Calculated properties

compound	system	functional	remark	E_CBM - E(+/0) [eV]	E(+/0) - E_VBM [eV]
O-site N dopant in a-InGaZnO4 (3 K/ps quench)	host O site with Ga/Zn/Zn/In neighbours originally at 1.85/1.97/2.14/2.21 Å	HSE06	a learned potential made the glass; not checked against measurements, and a related check on crystals missed; a single hole may be bound too weakly; one site in one model; includes a lasting rearrangement of the glass	1.17	1.37